Task: estimate the PBEsol result for a Sb dopant on a Ge site (Sb$_{Ge}$) in tetragonal MnGaGe (#129) (1 out of 8).
Answer: density of states within about 0.4 eV of the Fermi level 0.606 states/eV per atom, spin polarisation near the Fermi level -42.31 % and largest spin moment on one atom 1.804 μB

Task: estimate the PBEsol result for the (110) surface of tetragonal TaSe$_{4}$ (#124) (12.5 Å thick layer).
Answer: work function 4.02 eV

Task: estimate the PET-MAD-S 1.6 (machine-learned potential) result for a sodium dopant on a scandium site in rock-salt scandium monoselenide (1/16 substitution).
Answer: substitution energy 0.13 eV

Q: What does AM05 give for Au substituting for Pd in PdAl (P213) (1 in 16) (remark: doubtful: it includes the strain energy of another functional's geometry)?
A: The substitution energy is 0.62 eV.

Q: What does PET-OMAD-S (machine-learned potential) give for tetragonal HfTi$_{3}$In$_{2}$Al$_{2}$ (#107)?
A: The shear modulus (Hill average) is 55.37 GPa, the Young's modulus (Hill average) is 141.5 GPa, the highest zone-centre vibration of the computed cell is 332.1 cm⁻¹, the energy of mixing from Ti2InAl and Hf2InAl in the P4/mmm structure is 6.533 meV/atom, the Poisson's ratio (Hill average) is 0.278 and the longitudinal speed of sound in a polycrystal is 5.041 km/s.

Task: estimate the HSE06 result for monoclinic Fe$_{3}$Pt$_{6}$Mn$_{2}$Ni (#12) (remark: not the ground state; doubtful: the cell isn't fully relaxed).
Answer: formation energy -0.59 eV/atom

Q: What does HSE06 give for neutral B in an interstitial position (B$_{i}$) in hexagonal CaPt$_{2}$ (#194) (supercell size: 36 atoms)?
A: The density of states within about 0.4 eV of the Fermi level is 0.375 states/eV per atom.

Task: estimate the mTASK result for Ru substituting for Cd in CdSe (Fm-3m) (12.5% Ru).
Answer: calculated gap between filled and empty levels 0.000 eV

Q: What does WC give for Pb2Sn4TeSSe4 (Cmmm, orthorhombic) (remark: doubtful: it includes the strain energy of another functional's geometry)?
A: The energy of mixing from PbSn2SSe2 and PbSn2TeSe2 in the I4/mmm structure is 11.93 meV/atom.

Task: estimate the LDA result for triclinic Au$_{13}$Cu$_{2}$ (#2).
Answer: density of states within about 0.4 eV of the Fermi level 0.285 states/eV per atom

Q: What does HSE06 give for the (0001) surface of trigonal RhCu$_{2}$ (#164) (6.3 Å thick layer) (remark: doubtful: it includes the strain energy of another functional's geometry)?
A: The surface energy is 1.52 J/m2.

Task: estimate the r²SCAN result for the (010) surface of orthorhombic hafnium(IV) oxide (#31) (10.2 Å thick layer).
Answer: surface energy 1.03 J/m2